First-principles data

reaction Ir(acac)3* → Ir(CH₃C(O)CC(CH₃)O)(acac)2* + H* on Ir(211) precovered with 5.5 O per nm², 1.82 nm² cell, acac: acetylacetonate by rev-vdW-DF2 (remark: the layer rearranges into a higher form than its reference, and a lower one may exist; the search may have missed a lower arrangement of the layer) => carbon-hydrogen distance in the activated complex (bond being broken) 1.72 Å, magnitude of the imaginary frequency at the transition state in the rigid-slab approximation 553 cm^-1, net QTAIM charge on the adsorbate in the transition state 0.22 e, ZPE correction to Ea,fwd -0.21 eV
O₂ on a 2×2 InP(100) surface terminated in P dimers, one H per dimer, adsorbed without dissociation, 0.72/nm² by rev-vdW-DF2//r2SCAN+rVV10 (remark: not checked against measurements; a bond of the surface opens) => binding energy to the surface (negative if bound) -1.51 eV
intermediate in the gas-phase exchange of ligands between WBr₅ and BCl₃ to give WBr₄Cl and BBrCl₂, doublet, old and new bonds both present by ωB97M-V//ωB97X-D3(BJ) (remark: not checked against measurements; strong spin-orbit coupling is left out) => ΔH(298 K) relative to separated reactants 0.6 kJ mol⁻¹
regular Si atom (as a self-trapping site) near the interface of SiO2 on Si3N4, a-Si₃N₄ side, 5.4 Å from interface 1, site with 4 N nearest neighbors by TASK (remark: one site in one model; shallow levels aren't counted; the carrier is trapped on other atoms nearby) => preferred charge state for a Fermi level at the valence band top of amorphous Si₃N₄ 0.00 e, q at EF = E_CBM of amorphous Si₃N₄ -2 e
amorphous Ga-Zn-O with Ga:Zn = 1:2, O atom (neighbours Zn at 1.86 Å (which has 2 O), Zn at 1.90 Å (4 O), Zn at 2.05 Å (4 O), Zn at 2.10 Å (4 O); 2.67 Å from the defect) at an O vacancy (charge 0; the missing O was bonded to 1 Ga and 3 Zn; nearest metals Zn at 1.4 Å, Ga at 1.7 Å, Zn at 2.5 Å, Zn at 2.7 Å and Zn at 2.8 Å), 1 eV smearing, energy calibration from the experimental ZnO peak position by r2SCAN with half a core hole (remark: such values missed their lab check; a learned potential made the glass) => X-ray absorption onset E_onset at the O K edge (0.25 Mb criterion) 531.74 eV, O K-edge absorption centroid position in the 528–548 eV window 538.89 eV, photon energy of the 1st of 2 absorption maxima at the oxygen K edge 534.6 eV, hν at the 2nd of 2 O K-edge absorption maxima 536.7 eV
(2×1)-O on Mo(110), 0.5 ML, threefold hollow adsorption, band of the up-and-down vibration of H bonded to three Mo (mixed with the in-plane vibration of H bonded to three Mo; one mode per cell) at the reacting site after the step H2O → OH* + H* (H2O dissociates at a bond to H), 1.1 nm² surface cell by r2SCAN+rVV10 (remark: the product may have lower forms) => contribution of the assigned motion to the band 57 %
GaN, layered hexagonal, buckling suppressed by constraint, cation-site dopants Ca (8.33%) and Ti (8.33%), epitaxial constraint: wurtzite-phase (0001), biaxial strain +2%, single quasirandom configuration, Ga₄₀Ca₄Ti₄N₄₈ by HSE06 on r2SCAN+rVV10 geometries (remark: not checked against measurements) => ΔEv (Ev minus that of the wurtzite film, anion-referenced) 0.47 eV, CBM relative to the wurtzite film's CBM (anion-aligned) 0.24 eV
Nb atom inserted into amorphous Ti₄₇N₃₃O₂₀, initial guess: largest voids, structure relaxed, mean across sites by PBEsol on r2SCAN geometries (remark: the same calculation in r2SCAN missed its lab check; a learned potential made the glass; other atoms move most in some hops; the glass settled further at some sites; single hops understate the barrier to diffusion) => lowest single-hop migration barrier 1.51 eV, E_sol(TS) of the lowest-barrier hop, ref. bulk Nb 1.48 eV
zircon-type ZrSiO₄, nearest-neighbor F_O–P_Si pair, most stable configuration of each charge state by DD-r2SCAN (remark: the pair may not be bound; not checked against measurements) => (0/2+) level relative to the valence band maximum 4.66 eV, d(ET − EV)/dp, +2/0 level 3 meV/GPa, pressure coefficient of the (+2/0) transition level relative to the conduction band, as depth below the CBM 24 meV/GPa
β-Si₃N₄(0001) surface with 6.0 NH₂ groups and 6.0 NH groups per nm², etch step (*N)2(*NH)Ti(NH2) + HF(g) + H2O(g) → (*N)2(*NH)TiF + H2O(g) + NH3(g) (HF replacing NH2, with H2O as the proton's relay; Ti in place of the reacting Si atom), cell area 1.50 nm² by HSE06-D3(BJ)//r2SCAN+rVV10 with a ωB97M-V cluster correction (remark: r2SCAN+rVV10 missed its lab check on barriers; a higher saddle may lie on the way; a proton is already shared or passed in the adsorbed state) => E(TS) − E(adsorbed reactants) 0.58 eV
orthorhombic TiSi₂ (titanium disilicide) [Cmcm, No. 63], vacancy-assisted Ge migration, on the Si site, paired with a V_Si, axes a < c < b by r2SCAN (remark: not checked against measurements; activation energies built on it missed their lab check) => activation energy for migration within the (010) plane 1.12 eV, upper bound on the barrier to 3D long-range migration, Em 2.08 eV, maximum saddle-point energy of the dopant-moving jumps, with the lowest dopant–vacancy pair as zero 0.91 eV
pristine (100) face of ZrN, ordered monolayer of the carboxylic acid C9H18O2 (R-COOH → RCOO* + ½ H2, R = octyl), 1-molecule cell, 4.77 molecules/nm² by r2SCAN+rVV10 on rev-vdW-DF2 geometries (remark: this kind of calculation missed its lab check; such changes were mostly too negative) => WF shift vs. uncoated substrate 0.25 eV
H₂S-covered zinc-blende ZnS(110) (one molecule per topmost Zn, degree of dissociation into SH and H equal to 1/3), band of the S-H stretch of SH bonded to Hf and Zn (2 modes per cell) at the reacting site after the step S-H* + HfCl4 → S-HfCl3* + HCl, 1.2 nm² surface cell by r2SCAN+rVV10 (remark: not checked against measurements; the product may have lower forms) => IR band intensity per simulation cell (electric field along the surface normal) 0.9 km/mol
m-zirconium(IV) oxide, nearest-neighbor N_O–Ti_Zr pair, charge +2, spin 1/2, on the O site with 3 Zr at a mean 2.09 Å, about C1 symmetry, nucleus: Ti with 6 O at 1.92 to 2.28 Å and 1 N at 2.02 Å, part of the defect, 2.02 Å from the atom with the most spin by HSE06 (remark: not checked against measurements) => ⁴⁷Ti quadrupolar coupling constant -40.3 MHz, η_EFG 0.48
amorphous In-Ga-Zn oxide (In:Ga:Zn = 5:1:3), Zn atom (bonded to 3 O; to 4 O without the defect; 3.60 Å from the defect) at interstitial H (charge -1; as a hydroxyl; nearest metals In at 2.3 Å, Zn at 2.5 Å, In at 2.5 Å, In at 2.7 Å and Zn at 3.0 Å) by r2SCAN (remark: such values missed their lab check; a learned potential made the glass; metals trap two of the electrons, and in HSE06 such forms are almost never as stable as charge +1; includes a lasting rearrangement of the glass) => ⁶⁷Zn quadrupole coupling constant (C_Q) 19.6 MHz, quadrupolar asymmetry 0.85
tetragonal NbAs (niobium monoarsenide) [I4₁md, No. 109], free-standing 0.69 nm thick (100) film, 4 layers of atoms, upper face decorated with ordered chlorine adatoms (2.4 nm⁻²), J ∥ [001], T = 300 K by RPBE on rescaled r2SCAN geometries (remark: not checked against measurements; a slightly lower magnetic state may exist) => conductance per unit width in the ballistic limit 1.43 G₀/nm, Sharvin conductance per unit cross section GSh/A 0.159 ×10¹⁵ S/m², per-area ballistic conductance ratio (G/A)/(G/A)_bulk 7.16, conductivity normalised by its bulk value at the same constant τ 4.75
reaction Ti(CH3)2Cp2* → Ti(cyclo[CCHCHCHCH])(CH3)2(Cp)* + H* on N/Ti-terminated TiN(100) by optB88-vdW//rev-vdW-DF2 (remark: this method puts whole depositions too far uphill) => reaction energy with each species adsorbed separately 0.26 eV
BPSG dielectric containing three boron and two phosphorus atoms per 14 silicon atoms (represented by Si₂₈B₆P₄O₇₅), reaction Si-O + HBr → Si-Br + H-O of one molecule with one Si-O bond, at one 1.6 Å bond selected for low product energy, attacked Si coordinated by 4 O, leaving O by 1 B and 1 Si, Si–O–B angle 140° by r2SCAN+rVV10 (remark: the glass is a bond-switching model) => ZPE(pre-reaction complex) − ZPE(free molecule) − ZPE(empty glass) 0.04 eV, reaction-energy zero-point correction ΔZPE (free gas and pristine glass as reference) 0.16 eV
amorphous In-Zn-O with In:Zn = 2:1, In atom (bonded to 6 O; to 5 O without the defect; 2.61 Å from the defect) at an O vacancy holding two H (charge 0; as two H on metals; the missing O was bonded to 4 In; nearest metals In at 1.7 Å, In at 2.4 Å, In at 2.4 Å, In at 2.8 Å and Zn at 3.7 Å) by HSE06 on r2SCAN geometries (remark: such values missed their lab check, which had only other elements; a learned potential made the glass; includes a lasting rearrangement of the glass) => C_Q (e²qQ/h) of ¹¹⁵In 376 MHz
amorphous In-Zn-O with In:Zn = 1:1, In atom (bonded to 5 O and 1 H; to 6 O without the defect; 1.98 Å from the defect) at interstitial H (charge -1; as H on metal; nearest metals In at 1.9 Å, In at 2.0 Å, In at 2.6 Å, In at 3.2 Å and In at 3.5 Å) by LAK on r2SCAN geometries (remark: such values missed their lab check, which had only other elements; a learned potential made the glass; usually not the lowest form at this charge) => C_Q (e²qQ/h) of ¹¹⁵In 235 MHz
Si(100)-(2×1), with one H on each dimer atom, C atom (in C6H14O3V; bonded to H, O and 2 C; one of 2 alike) of the adsorbed product of the step Si-H* + VO(OiPr)3 → Si-VO(OiPr)2* + iPrOH, coverage 0.85 per nm² by HSE06 ΔSCF on r2SCAN+rVV10 geometries (remark: its lab check passed, but had no case like this; the product may have lower forms) => C 1s binding energy (referenced to the vacuum level of the adsorbate-free surface, calibrated to one measured line) 291.26 eV
amorphous In-Ga-O with In:Ga = 1:5, Ga atom (bonded to 4 O at 1.86 to 1.89 Å), quenched, defect-free, sample ID 3 by r2SCAN (remark: such values missed their lab check; a learned potential made the glass) => C_Q(⁷¹Ga) 21.3 MHz, quadrupolar asymmetry 0.22
SiHCl₃* dissociation to SiHCl₂* + Cl* on the (111) face of Si-terminated NiSi₂ carrying 7.8 CO per nm², supercell area of 1.15 nm² by optB88-vdW//rev-vdW-DF2 (remark: the same calculation in rev-vdW-DF2 missed its lab check on clean surfaces' barriers; the layer has a lower arrangement that the search missed; the surface itself rearranges; counts from the reactant's rearranged layer; the top may be too high, as its layer is in a higher form than the reactant's; the layer is metastable; the barrier may be too low, as DFT didn't follow the whole path) => TS energy vs. gas-phase reactant 1.79 eV
the reaction Rh(EtCp)(cod)* + O* → Rh(EtCp)* + cyclo[CH(O)CH2CH2CHCHCH2CH2CH]* on Rh(211), cod: 1,5-cyclooctadiene by RPBE//rev-vdW-DF2 (remark: an adsorbate's ring lies on the surface, and has nearly left its metal; the barrier may be far too high, as the path may not begin at the reactant's lowest pose; only an estimate, as no saddle converged) => reaction barrier referenced to the separately adsorbed reactants 2.42 eV
the first intermediate in the aqueous cleavage of the Si-O bond of Si(OSiH3)3-OSiH3 (a cluster model of SiO2) by two HF, 3 further explicit waters, etchant at 1 mol/L, its parts already together, associative path; at this point: adduct by B3LYP-D4/C-PCM => distance between the central Si and the leaving O 1.661 Å, silicon–fluorine distance in the new bond 1.756 Å, entering group–reaction centre–leaving group bond angle 89 deg
Ge(110), with one H on each top Ge atom, etch step (*Ge)(*GeH)2Ge• + CH2F2(g) → (*Ge)(*GeH)2GeF + CH2F(g) (the dangling bond taking F from CH2F2), 1.36 nm² cell by HSE06-D3(BJ)//r2SCAN+rVV10 (remark: its k-points omit Γ, so the gap may be too wide) => computed initial thin-slab band gap including surface states 1.14 eV, E_HOMO (slab, before reaction, vs. vacuum) -5.04 eV, lowest unoccupied level of the slab relative to the vacuum level before reaction -3.90 eV, computed E_gap (thin slab, incl. surface states, TS) 1.13 eV, computed post-step slab gap (thin slab, incl. surface states, free of gaseous products) 2.48 eV, vacuum-referenced energy of the slab's highest occupied state after reaction and desorption of any volatile product -5.35 eV
amorphous In-Ga-O with In:Ga = 1:2, O atom (bonded to 1 In and 2 Ga; 3.16 Å from the defect) at interstitial H (charge -1; as H on metal; nearest metals Ga at 1.7 Å, In at 1.9 Å, Ga at 3.0 Å, Ga at 3.3 Å and In at 3.3 Å) by HSE06 on r2SCAN geometries (remark: such values missed their lab check; a learned potential made the glass; usually not the lowest form at this charge) => ¹⁷O quadrupolar coupling constant C_Q 6.08 MHz
4H-carborundum [P6₃mc, No. 186], Ta_Si center, 4H polytype, charge -1, spin 1, on the quasi-cubic site of Si, about C3v symmetry, nucleus: C with 3 Si at 1.83 to 1.84 Å and 1 Ta at 2.07 Å, 2.07 Å from the atom with the most spin, mean of 3 alike by DD-PBE0 on HSE06 geometries (remark: rough, as it's sensitive to the k-mesh) => ¹³C Fermi contact term a -4.90 MHz, ¹³C anisotropic hyperfine parameter b (A∥ = a + 2b) 1.27 MHz
initially unpassivated silver (111) surface with fluorine adsorbed to an areal density of 20.8 atoms/nm², 0.86 nm² supercell by r2SCAN+rVV10 (remark: a rebuilt layer, which a real surface needn't reach) => avg. Bader charge of added F (bonded to 6 Ag, ≥1 of them > 0.6 Å above it) -0.73 e, avg. F-Ag bond length (added F bonded to 6 Ag, ≥1 of them over 0.6 Å above it) 2.445 Å
individual In atom on the (100) surface of Pd by PBEsol => energy change on swapping places with a surface atom 0.082 eV
amorphous Ga-Zn oxide (Ga:Zn = 1:1), O atom (bonded to 1 Ga and 2 Zn; 3.03 Å from the defect) at interstitial H (charge -1; as H on metal; nearest metals Zn at 1.6 Å, Zn at 1.8 Å, Ga at 3.1 Å, Ga at 3.2 Å and Zn at 3.3 Å) by HSE06 on r2SCAN geometries (remark: such values missed their lab check; a learned potential made the glass; usually not the lowest form at this charge) => ¹⁷O quadrupolar coupling constant C_Q 5.59 MHz
BAs:Si (F-43m, [Si] = 2.3×10²¹ cm⁻³, 6.25% of the As sublattice), periodic charge-neutral doping, pristine r2SCAN lattice constants, SOC not included by LAK on r2SCAN geometries (remark: not checked against measurements; the Fermi level is uncertain) => distance of EF below the VB edge 0.551 eV, conduction band edge energy measured from the Fermi level 2.189 eV